Simulation summary

PBE0-D3(BJ) on r²SCAN+rVV10 geometries predicts that the reaction Al-O + HF → Al-F + H-O of one molecule with one Al-O bond in amorphous MgAl2O4 (at one 1.76 Å bond picked for a low transition state, with the attacked Al bonded to 4 O, and the leaving O to 2 Al and 1 Mg at angles of 109° and 151° to the bond) (remark: a learned potential made the glass; the attacked bond doesn't fully break; a higher saddle may lie on the way) has a theoretical gap of the cell at Γ (at the transition state) of 6.10 eV.

PBE0-D3(BJ) on r²SCAN+rVV10 geometries predicts that the reaction Al-O + H2 → Al-H + H-O of one molecule with one Al-O bond in amorphous phase of Al₃O₃N (single representative site, d(Al–O) = 1.79 Å, attacked Al coordination: 2 O + 2 N, leaving O coordination: 3 Al, ∠Al–O–Al = 119° and 139° to the breaking bond) (remark: a learned potential made the glass; the attacked bond doesn't fully break) has a theoretical gap of the cell at Γ (at the transition state) of 5.16 eV and a theoretical gap of the cell at Γ (in the product) of 5.41 eV.

PBE0-D3(BJ) on r²SCAN+rVV10 geometries predicts that the reaction La-O + NH3 → La-NH2 + H-O of one molecule with one La-O bond in amorphous phase of La₂Si₂O₇ (at one 2.16 Å bond selected for low transition-state and product energies, attacked La coordinated by 6 O, leaving O by 3 La, La–O–La angles of 127° and 138° to the breaking bond) (remark: a learned potential made the glass; the attacked bond doesn't fully break) has a theoretical gap of the cell at Γ (at the transition state) of 5.85 eV and a theoretical gap of the cell at Γ (in the product) of 5.96 eV.

PBE0-D3(BJ) on r²SCAN+rVV10 geometries predicts that the reaction Si-Si + H2S → Si-SH + H-Si of one molecule with one Si-Si bond in hydrogenated amorphous silicon, with 10% H (modelled as H12Si108) (at one 2.35 Å bond picked for a low transition state, with the attacked Si bonded to 4 Si, and the leaving Si to 4 Si at angles of 99°, 104° and 119° to the bond) (remark: a learned potential made the glass; the highest of 2 saddles) has a theoretical gap of the cell at Γ (at the transition state) of 2.04 eV.

r²SCAN+rVV10 gives the reaction Te-O + HF → Te-F + H-O of one molecule with one Te-O bond in amorphous phase of TeO₂ (one bond selected for low E_TS, r = 1.89 Å, CN(attacked Te) = 4 O, CN(leaving O) = 2 Te, θ(Te–O–Te) = 107°) (remark: a learned potential made the glass; the highest of 3 saddles) a theoretical gap of the cell at Γ (at the transition state) of 2.90 eV.

PBE0-D3(BJ) on r²SCAN+rVV10 geometries gives the reaction Ga-O + CH3OH → Ga-OCH3 + H-O of one molecule with one Ga-O bond in amorphous phase of InGaZnO₄ (one bond chosen for a low-lying TS, d(Ga–O) = 1.84 Å, ∠Ga–O–Ga = 114° and 152° from this bond, 4 O on the attacked Ga, 3 Ga on the leaving O) (remark: a learned potential made the glass; the attacked bond doesn't fully break) a theoretical gap of the cell at Γ (in the product) of 3.38 eV.

PBE0-D3(BJ) on r²SCAN+rVV10 geometries gives the reaction Ge-Ge + CH3OH → Ge-OCH3 + H-Ge of one molecule with one Ge-Ge bond in amorphous phase of GeSe (at one typical 2.6 Å bond, attacked Ge bonded to 3 Se and 1 Ge, leaving Ge bonded to 2 Se and 1 Ge at 94° and 103° to the bond) (remark: a learned potential made the glass; the attacked bond doesn't fully break) a theoretical gap of the cell at Γ (at the transition state) of 1.95 eV and a theoretical gap of the cell at Γ (in the product) of 1.96 eV.

PBE0-D3(BJ) on r²SCAN+rVV10 geometries predicts that the reaction Ge-S + HBr → Ge-Br + H-S of one molecule with one Ge-S bond in amorphous phase of GeS₂ (one bond selected for low E_TS, r = 2.35 Å, CN(attacked Ge) = 2 S, CN(leaving S) = 2 Ge, θ(Ge–S–Ge) = 83°) (remark: a learned potential made the glass) has a theoretical gap of the cell at Γ (before the molecule comes) of 3.29 eV, a theoretical gap of the cell at Γ (with the molecule beside it, before it reacts) of 3.24 eV, a theoretical gap of the cell at Γ (at the transition state) of 3.21 eV and a theoretical gap of the cell at Γ (in the product) of 3.35 eV.

PBE0-D3(BJ) on r²SCAN+rVV10 geometries gives the reaction Si-N + HBr → Si-Br + H-N of one molecule with one Si-N bond in amorphous phase of Hf₂Si₂O₅N₂ (single site selected for low E_TS, d(Si–N) = 1.69 Å, attacked Si bonded to 3 O + 1 N, leaving N to 1 Si + 3 Hf at θ = 95°, 97°, 138° from this bond) (remark: a learned potential made the glass; the molecule splits at another bond first; the attacked bond doesn't fully break) a theoretical gap of the cell at Γ (in the product) of 5.01 eV.

PBE0-D3(BJ) on r²SCAN+rVV10 geometries predicts that the reaction Si-O + CH3OH → Si-OCH3 + H-O of one molecule with one Si-O bond in hydrogen-free a-SiOC containing 9 at.% carbon (Si₄₂C₁₀O₆₄ cell) (one typical bond, r = 1.63 Å, θ(Si–O–Si) = 134°, nearest neighbors of attacked Si: 4 O, of leaving O: 2 Si) (remark: the glass is a bond-switching model) has a theoretical gap of the cell at Γ (before the molecule comes) of 7.16 eV, a theoretical gap of the cell at Γ (with the molecule beside it, before it reacts) of 6.58 eV, a theoretical gap of the cell at Γ (at the transition state) of 7.20 eV and a theoretical gap of the cell at Γ (in the product) of 6.86 eV.

PBE0-D3(BJ) on r²SCAN+rVV10 geometries predicts that the reaction C=C + HCl → C(Cl)-CH of one molecule with one C=C bond in a-C:H with 36 at.% H (modeled as C₉₆H₅₄) (at one 1.34 Å bond picked for a low transition state, with the attacked C bonded to 3 C, and the double bond's other C to 1 H and 2 C at angles of 119° and 126° to the bond) (remark: the glass is a bond-switching model) has a theoretical gap of the cell at Γ (before the molecule comes) of 4.30 eV, a theoretical gap of the cell at Γ (with the molecule beside it, before it reacts) of 4.22 eV, a theoretical gap of the cell at Γ (at the transition state) of 2.03 eV and a theoretical gap of the cell at Γ (in the product) of 4.32 eV.

PBE0-D3(BJ) on r²SCAN+rVV10 geometries predicts that the reaction Si-O + H2 → Si-H + H-O of one molecule with one Si-O bond in low-density amorphous SiO₂ network (one typical bond, r = 1.61 Å, θ(Si–O–Si) = 146°, nearest neighbors of attacked Si: 4 O, of leaving O: 2 Si) (remark: the glass is a bond-switching model; the attacked bond doesn't fully break) has a theoretical gap of the cell at Γ (at the transition state) of 7.25 eV and a theoretical gap of the cell at Γ (in the product) of 7.79 eV.

PBE0-D3(BJ) on r²SCAN+rVV10 geometries gives the reaction Si-C + CH3OH → Si-OCH3 + H-C of one molecule with one Si-C bond in amorphous SiOCN with 11% H (modelled as Si40O40N18C10H14) (at one 1.91 Å bond picked for a low transition state, with the attacked Si bonded to 1 O and 3 C, and the leaving C to 4 Si at angles of 106°, 107° and 122° to the bond) (remark: the glass is a bond-switching model) a theoretical gap of the cell at Γ (before the molecule comes) of 6.67 eV, a theoretical gap of the cell at Γ (with the molecule beside it, before it reacts) of 6.78 eV, a theoretical gap of the cell at Γ (at the transition state) of 6.64 eV and a theoretical gap of the cell at Γ (in the product) of 6.72 eV.

PBE0-D3(BJ) on r²SCAN+rVV10 geometries gives the reaction Sn-O + NH3 → Sn-NH2 + H-O of one molecule with one Sn-O bond in amorphous SnO2 (at one 2.12 Å bond picked as typical, with the attacked Sn bonded to 6 O, and the leaving O to 4 Sn at angles of 95°, 100° and 117° to the bond) (remark: a learned potential made the glass) a theoretical gap of the cell at Γ (before the molecule comes) of 2.87 eV, a theoretical gap of the cell at Γ (with the molecule beside it, before it reacts) of 2.88 eV, a theoretical gap of the cell at Γ (at the transition state) of 2.96 eV and a theoretical gap of the cell at Γ (in the product) of 2.85 eV.

PBE0-D3(BJ) on r²SCAN+rVV10 geometries gives the reaction Ta-O + H2S → Ta-SH + H-O of one molecule with one Ta-O bond in amorphous phase of Ta₂O₅ (one typical bond, r = 1.87 Å, θ(Ta–O–Ta) = 135°, nearest neighbors of attacked Ta: 6 O, of leaving O: 2 Ta) (remark: a learned potential made the glass) a theoretical gap of the cell at Γ (before the molecule comes) of 5.48 eV.

PBE0-D3(BJ) on r²SCAN+rVV10 geometries predicts that the reaction Al-O + HCl → Al-Cl + H-O of one molecule with one Al-O bond in amorphous phase of Al₂SiO₅ (attack at the Al of one AlO4 unit, on a typical 1.81 Å bond whose leaving O is linked to 1 Si and 2 Al at 112° and 122° to it) (remark: a learned potential made the glass) has a theoretical gap of the cell at Γ (before the molecule comes) of 6.47 eV, a theoretical gap of the cell at Γ (with the molecule beside it, before it reacts) of 6.58 eV, a theoretical gap of the cell at Γ (at the transition state) of 6.61 eV and a theoretical gap of the cell at Γ (in the product) of 6.53 eV.

PBE0-D3(BJ) on r²SCAN+rVV10 geometries gives the reaction Si-O + NH3 → Si-NH2 + H-O of one molecule with one Si-O bond in amorphous phase of CaMgSi₂O₆ (single reaction site chosen for low E_product, 1.65 Å bond, first shell of attacked Si: 4 O, of leaving O: 1 Si and 2 Mg, θ at O = 113° and 125° relative to the bond) (remark: a learned potential made the glass) a theoretical gap of the cell at Γ (before the molecule comes) of 6.39 eV, a theoretical gap of the cell at Γ (with the molecule beside it, before it reacts) of 6.33 eV, a theoretical gap of the cell at Γ (at the transition state) of 5.47 eV and a theoretical gap of the cell at Γ (in the product) of 6.59 eV.

PBE0-D3(BJ) on r²SCAN+rVV10 geometries predicts that the reaction Sr-O + HCl → Sr-Cl + H-O of one molecule with one Sr-O bond in amorphous phase of SrTiO₃ (at one 2.66 Å bond chosen for a low-lying TS, where the attacked Sr has 7 O neighbors and the leaving O has 1 Ti and 3 Sr, at 81°, 107° and 136° to the bond) (remark: a learned potential made the glass; the molecule falls apart with no barrier) has a theoretical gap of the cell at Γ (in the product) of 5.27 eV.

PBE0-D3(BJ) on r²SCAN+rVV10 geometries gives the reaction Ge-Se + HBr → Ge-Br + H-Se of one molecule with one Ge-Se bond in amorphous phase of GeSe₂ (scission of one 2.44 Å bond chosen for its low-energy product, with 2 Se around the attacked germanium and 2 Ge subtending 94° at the leaving selenium) (remark: a learned potential made the glass) a theoretical gap of the cell at Γ (before the molecule comes) of 2.39 eV, a theoretical gap of the cell at Γ (with the molecule beside it, before it reacts) of 2.40 eV and a theoretical gap of the cell at Γ (in the product) of 2.52 eV.

r²SCAN+rVV10 predicts that the reaction Si-H + HBr → Si-Br + H2 of one molecule with one Si-H bond in a-SiCN:H (21 at.% H, Si₄₆N₃₂C₂₆H₂₈) (one 1.49-Å bond, selected as giving a low product energy, whose attacked Si carries 1 H, 2 N and 1 C and whose leaving H carries 1 Si) (remark: the glass is a bond-switching model; this glass's gap and easiest reactions may be those of defects) has a theoretical gap of the cell at Γ (before the molecule comes) of 3.06 eV, a theoretical gap of the cell at Γ (with the molecule beside it, before it reacts) of 3.08 eV, a theoretical gap of the cell at Γ (at the transition state) of 2.72 eV and a theoretical gap of the cell at Γ (in the product) of 3.06 eV.

PBE0-D3(BJ) on r²SCAN+rVV10 geometries predicts that the reaction La-O + H2O → La-OH + H-O of one molecule with one La-O bond in amorphous phase of La₂Hf₂O₇ (for one 2.42 Å bond chosen for a low-energy transition state, attacked La bonded to 6 O, leaving O bonded to 1 Hf and 2 La at 104° and 131° to that bond) (remark: a learned potential made the glass) has a theoretical gap of the cell at Γ (before the molecule comes) of 6.05 eV and a theoretical gap of the cell at Γ (with the molecule beside it, before it reacts) of 6.19 eV.

PBE0-D3(BJ) on r²SCAN+rVV10 geometries predicts that the reaction Nb-O + HF → Nb-F + H-O of one molecule with one Nb-O bond in amorphous phase of Nb₂O₅ (scission of one 1.88 Å bond chosen for its low-energy product, with 5 O around the attacked niobium and 2 Nb subtending 99° at the leaving oxygen) (remark: a learned potential made the glass) has a theoretical gap of the cell at Γ (before the molecule comes) of 4.87 eV.